Simulation summary

According to HSEsol, LaMgNi2Ga2 [P-3m1] has a K_0 of 91 GPa.
At the PET-OMAD-S (machine-learned potential) level, YAu3P [I4mm] shows a K_0 of 120 GPa.
According to SOGGA11, PdAuMg [I4mm] has an E_form of -0.51 eV/atom.
According to rVV10, rhombohedral HgGaSSe [R3m] has an average volume per atom of 25.1 A^3/atom.
According to r²SCAN, hexagonal MgPtP [P-6m2] has a density of states within about 0.2 eV of the Fermi energy of 0.309 states/eV per atom, a Fermi-surface average of v_F of 9.117 10⁵ m/s, a ħω_p (directional average) of 6.470 eV, a free-carrier plasma energy in the ab plane of 7.179 eV, an intraband plasma frequency ω_p (E ∥ c) of 4.744 eV and a direction-averaged ρλ of 11.27 10⁻¹⁶ Ω m².
According to HSE, wolframite-type GaTaO4 (-1% [100] uniaxial strain) has a calculated minimum vertical band gap of 5.388 eV.
According to r²SCAN+D3(BJ), Ba3MgN [Pm-3m] has an E_form of -0.32 eV/atom.
According to GGA-PBEsol, SnPbGe2Si8 [P1] (+1.2% biaxial strain in the (010) plane) has a lowest Γ-point phonon frequency excluding acoustic modes (imaginary reported as negative) of 56.09 cm⁻¹.
At the PBEsol+SOC level, orthorhombic VAu4 [Fmmm] shows a calculated bandgap of 0.00 eV.
According to HSE, cubic Ni2PbO4 [Fd-3m] has a largest local spin magnetic moment μ_spin of 1.734 Bohr magnetons.
According to r²SCAN, tetragonal LuTeCl [P4/nmm] has an average volume per atom of 24.4 A^3/atom.
According to PET-OMat-S (machine-learned potential), monoclinic HfZr2Ti3N6 [C2/m] has a polycrystalline transverse sound velocity of 4.314 km/s and a Debye temperature Θ_D from the average sound velocity of 645.3 K.
At the PBEsol+D3(BJ) level, tetragonal CsKNa2Se2 [P4mm] (remark: doubtful: it includes the strain energy of another functional's geometry) shows an E_form of -1.13 eV/atom.
According to r²SCAN, chalcopyrite MgSnP2 has a mass per unit volume of 3.411 g/cm³, a mean distance to the closest neighbouring atom of 2.525 Å, a unit-cell parameter a of 5.893 Å, a c-axis lattice parameter of 11.49 Å and a mean bond length between the Mg site and its 4 nearest neighbours of 2.543 Å.
According to PBEsol+D3, zinc-blende HgSe ((110) biaxial strain, ε = -1%) has a lowest Γ-point phonon frequency excluding acoustic modes (imaginary reported as negative) of 138.2 cm⁻¹.
At the optB88-vdW level, MoIr [P-6m2] shows a calculated bandgap of 0.00 eV. In experiments on MoIr (Pmma), the band gap is 0 eV (a metal, no gap).
According to WC, tetragonal MgHfSb [P4/nmm] has a density of states within about 0.2 eV of the Fermi energy of 0.297 states/eV per atom.
According to GGA-PBEsol, tetragonal ScRhAu2 [P4/mmm] (-3% [110] uniaxial strain) has a density of states within about 0.2 eV of the Fermi energy of 0.121 states/eV per atom and an applied uniaxial stress (σ > 0 for tension) of -7.049 GPa.
According to GGA-PBEsol, hexagonal V2Cu3Ir3 [P-6m2] (with the lattice vectors of V2Ru3Ir3) has a ρ_ph(300 K) in the ab plane of 54.03 uOhm cm, a phonon resistivity ρ_ph parallel to c at T = 300 K of 33.06 uOhm cm, a λ_ep of 0.436 and a conduction-electron mean free path at 300 K of 3.736 nm.
At the DFT-LDA level, tetragonal Ga4AlSb4As [I-4m2] shows a lowest Γ-point phonon frequency excluding acoustic modes (imaginary reported as negative) of 47.65 cm⁻¹.
At the HSE level, orthorhombic TiPt4Al [Cmmm] ((001) biaxial strain, ε = +1%) shows a calculated bandgap of 0.00 eV.
According to r²SCAN, orthorhombic Nb2PdPt5 [C222] has a mass per unit volume of 16.89 g/cm³, a mean distance to the closest neighbouring atom of 2.776 Å, a unit-cell parameter a of 5.564 Å, a lattice constant b of 8.056 Å, a c-axis lattice parameter of 5.562 Å and an average nearest-neighbor distance around Pd (CN = 12) of 2.802 Å.
At the DD-RSH-CAM level, BeHgS2 [P-4m2] (-2.25% uniaxial strain along [001], other dimensions held) shows a calculated minimum vertical band gap of 2.413 eV.
According to r²SCAN+rVV10, Fe7Al2 [P-3m1] (+3.6% biaxial strain in the (0001) plane) has a magnetic moment of 1.98 μB/atom.